DFT results

DFT-PBEsol predicts that Nb₃TiCN₂ (space group Imm2) has a room-temperature resistivity of 48.9 uOhm cm.
DFT-PBEsol predicts that MgGa₅ (space group R32) has a room-temperature resistivity of 17.4 uOhm cm.